We ran r2SCAN on Au_{Ag}^0 in tetragonal AgAuMg2 (P4/mmm, tetragonal) (32-atom cell, from the pure elements) and found that its E_form is -0.83 eV.
When trigonal Ga2TeSe (P3m1, trigonal) is calculated with PBEsol+D3(BJ), the cell volume per atom is 25.5 Å3/atom.
When hexagonal scandium monotelluride (ScTe) (P63/mmc, hexagonal) is calculated with PBEsol, the D(E) averaged from about 0.4 eV below to about 0.4 eV above E_F is 0.624 states/eV per atom.
When tetragonal Sn5SSe4 (001) (I4/mmm, tetragonal) (14.8 Å film) is calculated with HSE06, the calculated smallest valence-to-conduction band gap at the same k-point is 0.305 eV.
When hexagonal AlPdMg2 (P63/mmc, hexagonal) is calculated with v2-sregTM, the D(E) averaged from about 0.2 eV below to about 0.2 eV above E_F is 0.319 states/eV per atom.
When a neutral Sn-on-Ge antisite in GeSi2C2Sn (P1) (24-atom cell) is calculated with r2SCAN, the mean outward displacement of first-shell atoms from the defect site is 0.118 angstrom and the maximum atomic displacement in the host lattice is 0.156 angstrom.
When Fe_{Nb} in hexagonal niobium(II) sulfide (NbS) (P-6m2, hexagonal) (12.5% Fe) is calculated with TASK, the D(E) averaged from about 0.4 eV below to about 0.4 eV above E_F is 0.505 states/eV per atom, the spin polarisation in the vicinity of the Fermi level is -9.42 %, the net spin magnetization integrated over the cell is 2.868 μ_B and the largest on-site spin moment is 2.925 μ_B.
When tetragonal TiZr2Ge2 (101) (P4/mbm, tetragonal) (11.6 Å film) is calculated with r2SCAN+SOC, the D(E) averaged from about 0.2 eV below to about 0.2 eV above E_F is 0.909 states/eV per atom.
We ran r2SCAN on vanadium replacing niobium (6-fold site) in orthorhombic Nb3CaO6 (Immm, orthorhombic) (1 in 12) and found that its a-axis lattice constant is 6.670 angstrom, its lattice parameter b is 7.089 angstrom, its cell parameter along the c axis is 10.24 angstrom, its ⟨d⟩ from the doped site to its 6 NNs is 2.104 angstrom and its ΔV/V (per-atom volumes) is -0.402 %.
When orthorhombic PdSrO3 (Cmcm, orthorhombic) is calculated with r2SCAN, the bulk elastic modulus is 153 GPa.
We ran PBEsol on H_{i}^0 in tetragonal Al5RhLa (P4/mmm, tetragonal) (28-atom cell) and found that its D(E) averaged from about 0.4 eV below to about 0.4 eV above E_F is 0.316 states/eV per atom.
When trigonal Ca2H3Br (P-3m1, trigonal) is calculated with HISS, the calculated bandgap energy is 3.08 eV.
We ran HISS on orthorhombic Ni3RhSi2 (010) (Pmc21, orthorhombic) (13.8 Å film) and found that its D(E) averaged from about 0.2 eV below to about 0.2 eV above E_F is 0.174 states/eV per atom.
When Va_{Zr}^0 in rhombohedral Zr6BI12 (R-3, rhombohedral) (38-atom cell) is calculated with r2SCAN, the D(E) averaged from about 0.4 eV below to about 0.4 eV above E_F is 0.173 states/eV per atom.
Experimentally, undoped GaAs (phase not stated) has a band gap of 1.42 eV (crystalline material). When Bi_{As} in tetragonal gallium monoarsenide (GaAs) (P42/mnm, tetragonal) (1 in 16) is calculated with HSE06, the calculated widest gap in the density of states around E_F is 1.057 eV and the calculated highest occupied to lowest unoccupied eigenvalue gap is 1.057 eV.
As measured, Pd3Te (phase not stated) has a band gap of 0 eV (a metal, no gap). When tetragonal Pd3Te (I-4, tetragonal) is calculated with rev-vdW-DF2, the calculated bandgap energy is 0.00 eV.